Calculated properties

When a neutral interstitial Li atom (Li_i) in rhombohedral Pb2SSe in R-3m (28-atom simulation cell, with respect to the elemental phases) is calculated with PBE+rVV10L (remark: doubtful: it includes the strain energy of another functional's geometry), the formation energy is -0.1 eV.
We ran MACE-MPA-0 (machine-learned potential) on a neutral O interstitial in LuTlSe2 in R-3m (28-atom cell, from the pure elements) and found that its formation energy is -1.5 eV.
When a neutral Ru-site vacancy (V_Ru) in marcasite ruthenium diphosphide (in the phosphorus-rich limit, using a cell of 24 atoms) is calculated with r²SCAN, the formation energy is 2.7 eV.
We ran PBEsol on neutral Sb on the Ca site (Sb_Ca) (site 1 of 2) in rhombohedral In4Ca4SbAs3 in R3m (24-atom simulation cell, with respect to the elemental phases) and found that its formation energy is 2.5 eV.
We ran PBE on a neutral O-site vacancy (V_O) (site 1 of 6) in trigonal Zn5MgO6 in P3m1 (36-atom simulation cell, with respect to the elemental phases) and found that its formation energy is 3.7 eV.
When neutral As on the Cd site (As_Cd) in monoclinic Cd2AsP3 in C2 (24-atom simulation cell, with respect to the elemental phases) is calculated with vdW-DF-C09 (remark: doubtful: it includes the strain energy of another functional's geometry), the formation energy is 1.7 eV.
We ran PBEsol on a neutral interstitial F atom (F_i) in trigonal tellurium in P3_121 (27-atom simulation cell, with respect to the elemental phases) (remark: doubtful) and found that its formation energy is -1.6 eV.
When a neutral F-site vacancy (V_F) in tetragonal AgAuF4 (silver tetrafluoroaurate) in I4/mcm (24-atom simulation cell, with respect to the elemental phases) is calculated with PBEsol, the formation energy is 2.9 eV.